We ran LDA on the (0001) surface of Ir2Rh (P-3m1) (6.6 Å film) (remark: doubtful: it includes the strain energy of another functional's geometry) and found that its surface energy is 2.84 J m⁻².
We ran rev-vdW-DF2 on the (001) surface plane of tetragonal Pd₂Te (#139) (4.1-Å-thick slab) (remark: doubtful: it includes the strain energy of another functional's geometry) and found that its surface energy is 1.45 J m⁻².
We ran PBEsol on the (001) surface plane of cubic SrSnF₆ (#225) (8.7-Å-thick slab) and found that its surface energy is 0.26 J m⁻².
We ran LDA on the (110) surface plane of B2 ScZn (#221) (11.7-Å-thick slab) and found that its surface energy is 1.55 J m⁻².
We ran r²SCAN+SOC on the (100) surface plane of tetragonal TiTaSb (#139) (6.0-Å-thick slab) and found that its surface energy is 1.78 J m⁻².
When the (100) surface plane of monoclinic Ta₆Nb₅ (#12) (5.9-Å-thick slab) is calculated with SevenNet-0 (machine-learned potential), the surface energy is 2.62 J m⁻².
We ran TM on the (001) surface plane of tetragonal Na₄SnSe₄ (#114) (3.6-Å-thick slab) (remark: doubtful: it includes the strain energy of another functional's geometry) and found that its surface energy is 0.36 J m⁻².
When the (010) surface of YMoN3 (P21/m) (5.4 Å film) is calculated with LDA (remark: doubtful: it includes the strain energy of another functional's geometry), the surface energy is 1.61 J m⁻².
When the (001) surface plane of monoclinic AuSn₂ (#15) (6.4-Å-thick slab) is calculated with r²SCAN+SOC (remark: doubtful: it includes the strain energy of another functional's geometry), the surface energy is 0.56 J m⁻².
We ran r2SCAN on the (010) surface plane of orthorhombic Co₆Ga₅Ge (#65) (18.1-Å-thick slab) (remark: doubtful) and found that its surface energy is 1.52 J m⁻².
When the (0001) surface of Hf2Se (P63/mmc) (12.2 Å film) is calculated with PBEsol, the surface energy is 2.55 J m⁻².
We ran r2SCAN on the (010) surface plane of monoclinic manganese gallate (#12) (4.5-Å-thick slab) (remark: not the ground state) and found that its surface energy is 1.46 J m⁻².
We ran HSE06 on the (010) surface plane of monoclinic Au₃In₂Sn (#11) (5.8-Å-thick slab) (remark: doubtful: it includes the strain energy of another functional's geometry) and found that its surface energy is 0.57 J m⁻².
When the (010) surface plane of monoclinic Tl₂Cu₂ZrS₄ (#12) (3.7-Å-thick slab) is calculated with r2SCAN, the surface energy is 0.37 J m⁻².
We ran LDA on the (100) surface plane of tetragonal germanium telluride (#83) (11.1-Å-thick slab) (remark: doubtful: it includes the strain energy of another functional's geometry) and found that its surface energy is 0.18 J m⁻².
When the (110) surface plane of tetragonal TiWCr₂N₂ (#99) (8.3-Å-thick slab) is calculated with PET-OMat-S (machine-learned potential), the surface energy is 1.59 J m⁻².
We ran r2SCAN on the (100) surface plane of tetragonal Zn₂InAl₂ (#139) (7.9-Å-thick slab) and found that its surface energy is 0.90 J m⁻².
When the (110) surface plane of tetragonal Ca₃Pd₂Ag (#123) (5.0-Å-thick slab) is calculated with PBEsol, the surface energy is 0.68 J m⁻².
We ran PBEsol on the (0001) surface of Pt2AuAg3 (P-3m1) (14.1 Å film) and found that its surface energy is 1.15 J m⁻².
We ran LDA on the (0001) surface plane of hcp barium (#194) (10.7-Å-thick slab) and found that its surface energy is 0.42 J m⁻².
When the (110) surface plane of tetragonal ScPt₂Zn (#123) (4.7-Å-thick slab) is calculated with PBEsol, the surface energy is 1.30 J m⁻².
We ran r2SCAN on the (100) surface plane of tetragonal LaIrGa₃ (#107) (4.3-Å-thick slab) and found that its surface energy is 1.21 J m⁻².
We ran PBEsol on the (112̄0) surface plane of trigonal SrGeTeO₆ (#149) (7.6-Å-thick slab) and found that its surface energy is 1.22 J m⁻².
When the (110) surface of Sr2SnO4 (Cmce) (7.8 Å film) is calculated with HISS (remark: doubtful: it includes the strain energy of another functional's geometry), the surface energy is 1.21 J m⁻².